{"formula": "gallium zinc oxide (amorphous, 2 Ga per 1 Zn)", "case": "Ga atom (with a share of the trapped electrons; neighbours O at 1.86, 1.87 and 1.92 Å; nearest metal Ga at 2.43 Å; 1.75 Å from the defect) at an O vacancy (charge 0; the missing O was bonded to 2 Ga and 1 Zn; nearest metals Ga at 1.4 Å, Ga at 1.7 Å, Zn at 2.3 Å, Ga at 3.1 Å and Ga at 3.1 Å)", "xc": "HSE06 ΔSCF on r2SCAN geometries", "remark": "not checked against measurements; a learned potential made the glass", "ΔBE(Ga 2p) relative to the Ga mean in the defect-free film [eV]": -0.68}
{"formula": "indium gallium oxide (amorphous, 1 In per 5 Ga)", "case": "Ga atom (neighbours O at 1.87, 1.87 and 1.91 Å; H at 1.62 Å; nearest metal Ga at 2.98 Å; 1.62 Å from the defect) at an O vacancy holding one H (charge -1; as H on metal; the missing O was bonded to 3 Ga; nearest metals Ga at 1.8 Å, Ga at 1.8 Å, Ga at 2.6 Å, Ga at 3.4 Å and Ga at 3.5 Å)", "xc": "r2SCAN ΔSCF", "remark": "not checked against measurements; a learned potential made the glass; metals trap two of the electrons, and in HSE06 such forms are almost never as stable as charge +1; includes a lasting rearrangement of the glass; without the cell's charged background, about 0.2 eV higher per unit of positive charge", "ΔBE(Ga 2p) relative to the Ga mean in the defect-free film [eV]": 0.54}
{"formula": "amorphous In-Ga-Zn oxide (In:Ga:Zn = 1:4:1)", "case": "Ga atom (with a share of the trapped electrons; neighbours O at 1.85, 1.86 and 1.89 Å; nearest metal In at 2.53 Å; 3.61 Å from the defect) at interstitial H (charge -1; as a hydroxyl; nearest metals Ga at 2.5 Å, Ga at 2.7 Å, In at 2.7 Å, In at 2.7 Å and Zn at 2.8 Å)", "xc": "LAK ΔSCF on r2SCAN geometries", "remark": "not checked against measurements; a learned potential made the glass; metals trap two of the electrons, and in HSE06 such forms are almost never as stable as charge +1; includes a lasting rearrangement of the glass; without the cell's charged background, about 0.2 eV higher per unit of positive charge", "ΔBE(Ga 2p) relative to the Ga mean in the defect-free film [eV]": -0.34}